When SiO2 (amorphous, fused silica) is measured, the band gap is 9.0 eV (298 K). HSE06@PBE gives β-cristobalite silica in I-42d, tetragonal a calculated widest band gap in the vicinity of the Fermi level of 7.642 eV and a calculated energy of the lowest unoccupied state relative to the highest occupied state of 7.642 eV. DFT-r2SCAN predicts that Ru3Ir in P3m1, trigonal has a cell length a of 2.716 Å and a unit-cell parameter c of 25.80 Å.